DFT results

Compound; Symmetry; Case; Theory; Remark; Result
SnC₂N₄; Pn3̄m, cubic; -; PET-MAD-S 1.6+D3(BJ) (machine-learned potential); without LO-TO splitting; highest zone-center phonon 2345 cm⁻¹
CsInO₂; R3m, rhombohedral; -; DFT-PBEsol; doubtful: two programs disagree under PBEsol; "mean lattice thermal conductivity at 300 K 6.346 W/(m K); lattice thermal conductivity along the c axis at 300 K 4.278 W/(m K); mean lattice thermal conductivity at 300 K with a single isotope of each element 6.348 W/(m K)"
KTaF₆; Fm3̄m, cubic; -; DFT-PBEsol; doubtful; electron effective mass 7.34 electron masses
Rb₂SeBr₄; I4/mmm, tetragonal; +1% biaxial strain in the (110) plane; DFT-PBEsol; -; calculated band gap 1.78 eV